First-principles data

PET-OMat-S (machine-learned potential) predicts that Ga2CGe [P63/mmc, hexagonal] has an atomic volume of 14.8 Å3/atom.
RPBE gives Pb4ZrO6 [R-3c, rhombohedral] (remark: doubtful: it includes the strain energy of another functional's geometry) an E_f of -1.38 eV/atom.
PET-OMat-S (machine-learned potential) gives Cu2Cd3P10 [R3m, rhombohedral] (under uniaxial strain of +1% in the [1-100] direction) an atomic volume of 20.0 Å3/atom.
DFT (PBEsol) gives SrCaTi2O6 [I-42m] (+1.6% biaxial strain in the (001) plane) an E(ε) − E(0) of 5.275 meV/atom and a mean in-plane normal stress in the tension-positive convention of 4.842 GPa.
DFT (PBE) gives W2MoReS8 [P-6m2, hexagonal] (remark: doubtful: it includes the strain energy of another functional's geometry) an E_f of -0.71 eV/atom.
rev-vdW-DF2 gives ZrSn2S6 [P-3m1, trigonal] (P = 3 GPa) an a-axis length of 3.633 Å, a lattice constant c of 16.64 Å, a calculated density of 4.549 g/cc, a mean nearest-neighbour distance of 2.565 Å and an average Zr-site bond length (6 nearest neighbors) of 2.555 Å.
DFT (PBEsol) gives BaSrNBr [R3m] (+1.2% uniaxial strain along [0001]) an a-axis length of 3.976 Å, a lattice constant c of 23.08 Å, a calculated density of 5.026 g/cc, a mean nearest-neighbour distance of 2.817 Å, a d_min(Br–first shell) of 3.205 Å and a first-shell Br bond distance (max.) of 3.488 Å.
PBE+D3(BJ) predicts that WSSe [P-3m1] has an a-axis length of 3.214 Å, a lattice constant c of 24.90 Å, a calculated density of 8.792 g/cc, a mean nearest-neighbour distance of 2.452 Å, a d_min(Se–first shell) of 2.529 Å and a first-shell Se bond distance (max.) of 2.529 Å.
DFT (PBEsol) predicts that MgSnTe2 [P4/mmm] has a frequency of the lowest Γ-point optical mode (negative values denote imaginary frequencies) of 44.11 cm⁻¹.
DFT (PBE) predicts that arsenopyrite iron sulfarsenide (ε_biax = +2% in the (100) plane, all other strains zero) (remark: doubtful) has a harmonic average of the effective mass of holes over crystal directions of 1.718 m0.
DFT (PBEsol) gives PtAu [P4/mmm] (+0.5% biaxial strain in the (110) plane) a frequency of the lowest Γ-point optical mode (negative values denote imaginary frequencies) of 101.7 cm⁻¹.
PBEsol+U gives neodymium monosulfide [Fm-3m, cubic] (uniaxial [001] strain of +2.4%, laterally clamped) an electronic density of states near the Fermi level (within about 0.2 eV) of 0.537 states/eV per atom, a Fermi velocity averaged over the Fermi surface of 6.731 10⁵ m/s, a spin polarisation near the Fermi level of 26.63 %, a largest single-site spin moment (m_max) of 2.949 μB, an E(ε) − E(0) of 8.381 meV/atom and a uniaxial stress (tension positive) of 4.808 GPa.